[r2SCAN+rVV10] clean RuAl(110) surface, surface Al atom (bonded to 6 Ru and 4 Al, and to N of the adsorbate; level with the adsorbate-free surface's top heavy atom) beside intact adsorbed pyrrole, adsorbed at a surface density of 1.00 × 10¹⁴ per cm²: shortest Al–Ru bond length = 2.57 angstrom, largest bonded Al–Ru distance = 2.66 angstrom, minimum Al–Al bond length = 2.95 angstrom, maximum bond distance r_max(Al–Al) = 3.00 angstrom, r(Al_surf–N_ads) = 2.03 angstrom